DFT results

compound, symmetry, case, theory, remark, result
IrCu6Al, R-3m, -3% biaxial strain in the (0001) plane, DFT-PBE, -, N(E) within ~0.2 eV of E_F 0.496 states/eV per atom
HfSnS2Se2, -, "sheet, -1.6% biaxial strain in its plane", vdW-DF-C09, -, N(E) within ~0.2 eV of E_F 0.182 states/eV per atom; energy difference ΔE with respect to the unstrained lattice 5.498 meV per atom; average in-plane stress (tensile positive) -1.428 N/m
TiS, P-6m2, +1% uniaxial strain along [0001], DFT-PBE, doubtful, N(E) within ~0.2 eV of E_F 0.195 states/eV per atom
TiAg, P4/nmm, on the lattice of TiCu, DFT-PBEsol, -, N(E) within ~0.2 eV of E_F 0.466 states/eV per atom; Fermi-surface average of v_F 4.768 10⁵ m/s
HfCoNiSi2, I-4m2, -, PW91, -, N(E) within ~0.2 eV of E_F 0.688 states/eV per atom; spin polarisation of the electronic states near the Fermi level 6.30 %; max. atomic spin moment m_s 0.279 μB
Ru2SiO, P-6m2, -, r²SCAN+rVV10, -, N(E) within ~0.2 eV of E_F 0.868 states/eV per atom
Mn2Fe3Pt3, Pmm2, on the lattice of Mn2Fe3Co3, DFT-PBEsol, -, N(E) within ~0.2 eV of E_F 1.015 states/eV per atom; spin polarisation of the electronic states near the Fermi level -2.15 %; max. atomic spin moment m_s 1.284 μB
WMoC2, Pmm2, +1.6% uniaxial strain along [010], DFT-PBE, -, N(E) within ~0.2 eV of E_F 0.189 states/eV per atom; Fermi-surface average of v_F 4.830 10⁵ m/s